zircon-type LuPO4 (space group I41/amd), Y substituting for Lu, 1 in 6 by MACE-MPA-0 (machine-learned potential) -> ΔE_sub 0.20 eV
BN (space group P-6m2), O substituting for N (site 1 of 2), 1 in 18 by SevenNet-l3i5 (machine-learned potential) (remark: doubtful: it includes the strain energy of another functional's geometry) -> ΔE_sub -0.94 eV
KLiTe (space group P4/nmm, no. 129), Pb on the Li site, doped at 1 in 8, biaxially strained by +1.5% in the (001) plane by GGA-PBEsol -> ΔE_sub 3.15 eV
GeO7SiY2 (space group Cm, no. 8), N on the O site (site 5 of 5), 1 in every 21 substituted by LDA (remark: doubtful: it includes the strain energy of another functional's geometry) -> ΔE_sub 5.21 eV